Calculated properties

orthorhombic InAsO₄ [Cmcm] by MS-PBEl => formation energy per atom -1.34 eV per atom; vs experiment: InAsO4 (phase not stated): formation enthalpy -233.8 kcal/mol, or -1.69 eV/atom (298 K)